DFT results

Calculations on P in the Σ = 5 (310) symmetric tilt boundary of fcc Cu, tilt axis [001] (substituting for Cu, 1.24 solute atoms per nm²) with DFT (r2SCAN) yield a shortest P-Cu distance of 2.23 Å, a Bader charge of the P solute of -0.57 e and an expansion normal to the boundary, relative to the clean one of 0.02 Å.